Computed values

Compound; Space group; Case; Method; Fermi-level-referenced binding energy (BE) [eV]; Chemical shift of the core level [eV]; Initial-state core-level shift [eV]; Relaxation contribution to the binding energy shift [eV]
Y3C4; P4/mnc; Y 3d core level, reference: yttrium, in space group 194; r²SCAN; 155.51; -0.29; -0.97; 0.68
orthorhombic V2B3; Cmcm; B 1s core electrons, reference: ZrB2, in space group 191; r²SCAN; 187.84; -0.06; -0.02; -0.05
alpha-PdSn2; -; Pd 3d core electrons, reference: palladium, in space group 225; r²SCAN; 336.85; 1.77; 1.10; 0.67
Ru2Sn3; P-4c2; Ru 3d core level, reference: ruthenium, in space group 194; r²SCAN; 279.46; -0.54; -0.77; 0.24